Simulation summary

compound	space group	case	theory	D(E) averaged from about 0.4 eV below to about 0.4 eV above E_F [states/eV per atom]
ZrNbV4Ir2	Pm	-	AM05	0.871
Ca2CuO3	Immm	Zn substituting for Cu, 1 in 5	r²SCAN+D3(BJ)	0.127
ZnPbTi4N2	P-6m2	O substituting for N, 12.5% O	r²SCAN+rVV10+SOC	0.561
monoclinic SnSi₆CGe₆	Cm	-	HISS	0.033